DFT results

With RPBE ΔSCF on r2SCAN+rVV10 geometries, we obtain for a surface Ta atom (bonded to 10 Ta, and to 2 C and Pt of the adsorbate; 0.1 Å above the adsorbate-free surface's top heavy atom; one of 2 alike) beside reacted Pt(MeCp)Me3 (split into C8H13Pt (on Ta) and CH3 (on Ta)) on adsorbate-free Ta(110) (coverage 0.81 per nm²) (remark: its lab check passed, but had no case like this; other products may be lower) a Ta 4f7/2 binding energy (referenced to the Fermi level, calibrated to one measured line) of 22.14 eV and a binding energy offset of the tantalum 4f7/2 photoemission peak from the substrate's own peak of 0.58 eV.